First-principles data

Task: estimate the r2SCAN+rVV10 result for a surface Mo atom (bonded to 10 Mo, and to C of the adsorbate; level with the adsorbate-free surface's top heavy atom; one of 2 alike) beside intact adsorbed benzotriazole on bare Mo(110) surface (surface coverage 0.89 nm⁻²).
Answer: Mo-Mo bond length (min) 2.62 Å, longest Mo–Mo bond 3.17 Å and distance from surface Mo to the bonded C atom of the adsorbate 2.40 Å